According to r²SCAN, L12 Rh3Zr in Pm-3m (element: Rh) has a binding energy of the loosest Rh atom of 2.31 eV, a volume that the loosest Rh atom takes up of 4.4 Å³ and a change of the cell's net moment with one Rh atom removed of 0.00 μB.